Computed values

compound & space group & method & result \\
\hline
ZrTiIr2Bi2 & Pm & r²SCAN & average Bader charge of Zr 1.67 e; average Bader charge of Ti 1.49 e; average Bader charge of Ir -1.65 e; average Bader charge of Bi 0.07 e \\
K2TlCeBr6 & P21/c & r2SCAN+U & average Bader charge of K 0.87 e; average Bader charge of Tl 0.70 e; average Bader charge of Ce 1.99 e; average Bader charge of Br -0.74 e \\
Ba3Pt2Ag3 & Cmcm & r²SCAN & average Bader charge of Ba 1.29 e; average Bader charge of Pt -1.19 e; average Bader charge of Ag -0.50 e \\
Zr4Ni & P-1 & r²SCAN & average Bader charge of Zr 0.42 e; average Bader charge of Ni -1.70 e \\
AgAuH2F8 & C2/m & r2SCAN+rVV10 & average Bader charge of Ag 0.94 e; average Bader charge of Au 2.15 e; average Bader charge of H 0.75 e; average Bader charge of F -0.57 e \\
Tl2AgCaBr5 & Cmc21 & r2SCAN+rVV10 & average Bader charge of Tl 0.70 e; average Bader charge of Ag 0.46 e; average Bader charge of Ca 1.56 e; average Bader charge of Br -0.68 e \\
Y2IrCu & P21/m & r²SCAN & average Bader charge of Y 1.62 e; average Bader charge of Ir -2.24 e; average Bader charge of Cu -0.99 e \\
Ni2RuRh & I-4m2 & r²SCAN & average Bader charge of Ni 0.08 e; average Bader charge of Ru 0.06 e; average Bader charge of Rh -0.23 e \\
Ag3RuI2Cl6 & C2/m & r2SCAN+rVV10 & average Bader charge of Ag 0.56 e; average Bader charge of Ru 1.38 e; average Bader charge of I -0.17 e; average Bader charge of Cl -0.45 e \\
Sc5SbS4 & Immm & r²SCAN & average Bader charge of Sc 1.62 e; average Bader charge of Sb -1.62 e; average Bader charge of S -1.62 e \\
NbNiIr2 & P4/mmm & r²SCAN & average Bader charge of Nb 1.59 e; average Bader charge of Ni 0.02 e; average Bader charge of Ir -0.80 e \\
CsKCuBr4 & P21/m & r2SCAN+U+rVV10 & average Bader charge of Cs 0.86 e; average Bader charge of K 0.85 e; average Bader charge of Cu 0.75 e; average Bader charge of Br -0.62 e \\
NaSr2GaP3 & C2/m & r²SCAN & average Bader charge of Na 0.82 e; average Bader charge of Sr 1.44 e; average Bader charge of Ga 0.74 e; average Bader charge of P -1.48 e \\
Li4CrPo3O12 & P2 & r²SCAN & average Bader charge of Li 0.91 e; average Bader charge of Cr 2.09 e; average Bader charge of Po 2.79 e; average Bader charge of O -1.17 e \\
Y4HfAs5 & I4/m & r²SCAN & average Bader charge of Y 1.79 e; average Bader charge of Hf 1.87 e; average Bader charge of As -1.80 e \\
Ag3IBr2 & Imm2 & r2SCAN+rVV10 & average Bader charge of Ag 0.43 e; average Bader charge of I -0.32 e; average Bader charge of Br -0.49 e \\
Y2Ni3RuP4 & P-4m2 & r²SCAN & average Bader charge of Y 1.76 e; average Bader charge of Ni -0.12 e; average Bader charge of Ru -0.34 e; average Bader charge of P -0.70 e \\
Ca2CoTiO6 & P21/c & r2SCAN+U & average Bader charge of Ca 1.60 e; average Bader charge of Co 1.72 e; average Bader charge of Ti 2.35 e; average Bader charge of O -1.21 e \\
SrRuO3 & C2/m & r²SCAN & average Bader charge of Sr 1.61 e; average Bader charge of Ru 1.67 e; average Bader charge of O -1.09 e \\
La3BC3 & Cmcm & r²SCAN & average Bader charge of La 1.65 e; average Bader charge of B 1.59 e; average Bader charge of C -2.18 e \\
Ti3Nb2Rh & Cmmm & r²SCAN & average Bader charge of Ti 1.02 e; average Bader charge of Nb -0.61 e; average Bader charge of Rh -1.84 e \\
K3Hg4F12 & Im-3 & r²SCAN & average Bader charge of K 0.91 e; average Bader charge of Hg 1.41 e; average Bader charge of F -0.70 e \\
Na5TaS4Br2 & Amm2 & r2SCAN+rVV10 & average Bader charge of Na 0.87 e; average Bader charge of Ta 2.12 e; average Bader charge of S -1.18 e; average Bader charge of Br -0.87 e \\
MgSb2Se4 & Cmc21 & r2SCAN+rVV10 & average Bader charge of Mg 1.67 e; average Bader charge of Sb 1.03 e; average Bader charge of Se -0.93 e \\
AgRh2Te4 & Fd-3m & r2SCAN+rVV10 & average Bader charge of Ag 0.07 e; average Bader charge of Rh -0.17 e; average Bader charge of Te 0.07 e \\
Y3Ag3SnSe8 & R-3m & r2SCAN+rVV10 & average Bader charge of Ag 0.44 e; average Bader charge of Y 1.96 e; average Bader charge of Sn 1.38 e; average Bader charge of Se -1.07 e \\
Bi4Ru2O11 & P-1 & r²SCAN & average Bader charge of Bi 1.98 e; average Bader charge of Ru 2.14 e; average Bader charge of O -1.11 e \\
La5Ga2Ge & I4/mcm & r²SCAN & average Bader charge of La 1.03 e; average Bader charge of Ga -1.59 e; average Bader charge of Ge -1.96 e \\
Nb4AuC3 & P63/mmc & r²SCAN & average Bader charge of Nb 1.64 e; average Bader charge of Au -0.98 e; average Bader charge of C -1.86 e \\
K4SnO3 & Pbca & r²SCAN & average Bader charge of K 0.80 e; average Bader charge of Sn 1.06 e; average Bader charge of O -1.42 e \\
Ba6Sn2Ge & P-62m & r²SCAN & average Bader charge of Ba 1.08 e; average Bader charge of Sn -2.15 e; average Bader charge of Ge -2.20 e \\
V3CrPt12 & P4/mmm & r²SCAN & average Bader charge of V 1.41 e; average Bader charge of Cr 1.15 e; average Bader charge of Pt -0.45 e \\